Simulation summary

| Compound | Space group | Theory | Remark | Result |
|---|---|---|---|---|
| HfCo2Si2 | I4/mmm | DFT-r2SCAN | - | energy released in the reaction with solid sulfur 1.94 eV per S atom; weight gain in the first step of sulfur uptake 18.2 % |
| Fe2Ni3 | C2/m | DFT-r2SCAN | the crystal is unstable | energy released in the reaction with solid sulfur 1.25 eV per S atom |